First-principles data

Crystal  Case  Method  Remark  Dissociation energy at 0 K [eV]
gas-phase dissociation Ni(C2Me2)(CO)3⁺ → Ni(CO)3⁺ + MeC≡CMe  C2Me2: 2-butyne  ωB97M-V//ωB97X-D3(BJ)  not checked against measurements; far from the other functionals; the double hybrid and the other functionals disagree  1.44